| compound | space group | method | result |
|---|---|---|---|
| SrLaN4 | C2 | r2SCAN meta-GGA | elastic tensor component C11 153 GPa; elastic tensor component C12 59.6 GPa; elastic tensor component C13 55.2 GPa; elastic tensor component C22 133 GPa; elastic tensor component C23 68.8 GPa; elastic tensor component C33 124 GPa |
| La2Mg4IrPt | Amm2 | r2SCAN meta-GGA | bare Drude plasma energy 3.06 eV; lowest principal unscreened plasma frequency 2.16 eV; energy of the lowest-lying plasmon 11.79 eV; plasmonic figure of merit −ε′/ε″ at 633 nm 0.04; solar absorptance at zero transmittance 42 %; VLT (10 nm film) 26 % |